First-principles data

Compound & Space group & Case & Theory & Result \\
\hline
Cl6 Ga1 Y1 & R-3 & in the BiGaCl6 lattice & HSE06 & average nearest-neighbor distance ⟨dNN⟩ 2.418 Å; mean distance between the yttrium site and the 6 closest atoms 2.659 Å \\
Pb2Mn2STe3 & C2/m & on the lattice of Pb2Cd2STe3 & r2SCAN & average nearest-neighbor distance ⟨dNN⟩ 2.953 Å; mean distance between the manganese site and the 6 closest atoms 2.998 Å \\
Bi1 In2 Pd6 Sb1 & P-6m2 & in the Ni6In2BiSb lattice & r2SCAN & average nearest-neighbor distance ⟨dNN⟩ 2.497 Å; mean distance between the palladium site and the 11 closest atoms 2.695 Å \\
O8 Se3 Te1 & Pm & +2% uniaxial deformation along [010], cell otherwise fixed & r2SCAN+D3(BJ) & average nearest-neighbor distance ⟨dNN⟩ 1.721 Å; minimum first-shell distance around Se 1.627 Å; maximum first-shell Se–neighbour separation r_max 1.829 Å \\
C3H5N3O8 & Cmc2_1 & biaxially strained by -1.5% in the (001) plane, cell otherwise fixed & r2SCAN+D3(BJ) & average nearest-neighbor distance ⟨dNN⟩ 1.178 Å; minimum first-shell distance around C 1.086 Å; maximum first-shell C–neighbour separation r_max 1.087 Å \\
Pt1 Zn7 & Fm-3m & biaxially strained by +1.5% in the (110) plane, cell otherwise fixed & r2SCAN & average nearest-neighbor distance ⟨dNN⟩ 2.706 Å; minimum first-shell distance around Pt 2.706 Å; maximum first-shell Pt–neighbour separation r_max 2.747 Å \\
TlGaTe2 (thallium gallium ditelluride) & Ama2 & in the CsGaTe2 lattice & HSE06 & average nearest-neighbor distance ⟨dNN⟩ 2.806 Å; mean distance between the thallium site and the 12 closest atoms 4.261 Å \\
Ir3 Ru1 & Pm-3m & in the ZrIr3 lattice & PBEsol & average nearest-neighbor distance ⟨dNN⟩ 2.783 Å; mean distance between the ruthenium site and the 12 closest atoms 2.783 Å \\
Al4 Co2 Ta1 Ti1 & Pmm2 & biaxially strained by +1.5% in the (010) plane, cell otherwise fixed & r2SCAN & average nearest-neighbor distance ⟨dNN⟩ 2.528 Å; minimum first-shell distance around Al 2.443 Å; maximum first-shell Al–neighbour separation r_max 3.026 Å \\
stannite CZGSe & - & +3% uniaxial deformation along [110], cell otherwise fixed & r2SCAN & average nearest-neighbor distance ⟨dNN⟩ 2.426 Å; minimum first-shell distance around Ge 2.427 Å; maximum first-shell Ge–neighbour separation r_max 2.441 Å \\
O5 Sn1 W1 & C2 & +3% uniaxial deformation along [010], cell otherwise fixed & r2SCAN & average nearest-neighbor distance ⟨dNN⟩ 1.909 Å; minimum first-shell distance around W 1.776 Å; maximum first-shell W–neighbour separation r_max 2.122 Å \\
Co2 Fe5 Pd1 & I-4m2 & biaxially strained by +1.5% in the (001) plane, cell otherwise fixed & PBEsol & average nearest-neighbor distance ⟨dNN⟩ 2.471 Å; minimum first-shell distance around Pd 2.537 Å; maximum first-shell Pd–neighbour separation r_max 2.939 Å \\
Co2 Pt1 Si3 Ti3 & Cm & +3% uniaxial deformation along [001], cell otherwise fixed & r2SCAN & average nearest-neighbor distance ⟨dNN⟩ 2.369 Å; minimum first-shell distance around Pt 2.468 Å; maximum first-shell Pt–neighbour separation r_max 3.057 Å \\
Mg3Zn4Te7 & Cm & on the lattice of Cd3Zn4Te7 & HSE06 & average nearest-neighbor distance ⟨dNN⟩ 2.706 Å; mean distance between the magnesium site and the 4 closest atoms 2.803 Å \\
O1 S2 Se3 Sn4 Te2 & Pm & biaxially strained by +2.4% in the (001) plane, cell otherwise fixed & r2SCAN+rVV10 & average nearest-neighbor distance ⟨dNN⟩ 2.590 Å; minimum first-shell distance around S 2.615 Å; maximum first-shell S–neighbour separation r_max 2.669 Å \\
MnPdN2 & I-42d & -3.6% uniaxial strain along [100], other dimensions held & r2SCAN & average nearest-neighbor distance ⟨dNN⟩ 1.833 Å; minimum first-shell distance around N 1.750 Å; maximum first-shell N–neighbour separation r_max 1.766 Å \\
Ga2 Ni1 Ru2 & I4mm & in the Ru2NiAl2 lattice & r2SCAN & average nearest-neighbor distance ⟨dNN⟩ 2.529 Å; mean distance between the Ga site and its first-shell neighbors 2.655 Å \\
Au1 Nb3 & Pm-3n & +1.5% uniaxial deformation along [001], cell otherwise fixed & r2SCAN & average nearest-neighbor distance ⟨dNN⟩ 2.687 Å; minimum first-shell distance around Au 2.918 Å; maximum first-shell Au–neighbour separation r_max 2.947 Å \\
C2 N2 Ti3 V1 & R-3m & in the Ti3TaC2N2 lattice & r2SCAN & average nearest-neighbor distance ⟨dNN⟩ 2.148 Å; mean distance between the vanadium site and the 6 closest atoms 2.141 Å \\
MnRe7B8 & Cm & on the lattice of MnFe7B8 & PBEsol & average nearest-neighbor distance ⟨dNN⟩ 1.883 Å; mean distance between the rhenium site and the 7 closest atoms 2.142 Å \\
MgGa2O4 (magnesium gallium oxide) & Pnma & applied [100]–[010] shear of +3.38% & r2SCAN & average nearest-neighbor distance ⟨dNN⟩ 1.971 Å; minimum first-shell distance around O 1.909 Å; maximum first-shell O–neighbour separation r_max 2.353 Å \\
Y3CoAl3Si2 & P-62m & +4.5% shear strain between [0001] and [1-100] & r2SCAN & average nearest-neighbor distance ⟨dNN⟩ 2.666 Å; minimum first-shell distance around Co 2.549 Å; maximum first-shell Co–neighbour separation r_max 2.776 Å \\
chalcopyrite AgGaSe2 & I-42d & +1.12% shear strain between [001] and [110] & HSE06 & average nearest-neighbor distance ⟨dNN⟩ 2.481 Å; minimum first-shell distance around Se 2.421 Å; maximum first-shell Se–neighbour separation r_max 2.667 Å \\
Ni4CoAl5 & P4/mmm & on the lattice of Ni4AgAl5 & r2SCAN & average nearest-neighbor distance ⟨dNN⟩ 2.535 Å; mean distance between the cobalt site and the 12 closest atoms 2.636 Å \\